Calculated properties

1. potassium indium bromide (K<sub>2</sub>InBr<sub>5</sub>) (space group C2): r²SCAN+D4 formation energy from the elements -1.65 eV atom⁻¹
2. zirconium tantalum niobium silicide (ZrTa<sub>2</sub>NbSi<sub>2</sub>) (space group Cm): DFT-LDA (remark: doubtful: it includes the strain energy of another functional's geometry) formation energy from the elements -0.62 eV atom⁻¹
3. Sr3CaMg2Se6 (space group C2): AM05 formation energy from the elements -1.69 eV atom⁻¹
4. Zr6N (space group P-31m): PET-MAD-S 1.6 (machine-learned potential) formation energy from the elements -0.60 eV atom⁻¹
5. Mg-Y-Ag compound MgY<sub>2</sub>Ag (space group P4mm): HSE (remark: doubtful: it includes the strain energy of another functional's geometry) formation energy from the elements -0.13 eV atom⁻¹
6. ordered CdSnAs<sub>1.5</sub>Sb<sub>0.5</sub> (space group C2): DFT-LDA formation energy from the elements -0.06 eV atom⁻¹
7. Zn2SeTe (space group P-4m2): PBEsol+D3 formation energy from the elements -0.48 eV atom⁻¹
8. Rb<sub>2</sub>SO<sub>2</sub>F<sub>4</sub> (space group I4/mmm): GGA-PBEsol formation energy from the elements -2.01 eV atom⁻¹